First-principles data

Cu₂AsF₆ (C2/c) by r2SCAN+U+rVV10 → plasma frequency 1.39 eV, rms Fermi velocity 2.07 ×10⁵ m/s, resistivity times mean free path 53.2 ×10⁻¹⁶ Ω m², lowest plasma frequency 0.11 eV, highest plasma frequency 2.37 eV, resistivity times mean free path along best axis 18.4 ×10⁻¹⁶ Ω m²
Fr3Sr2F7 (I4/mmm) by r2SCAN meta-GGA → distance to the next valence band 0.00 eV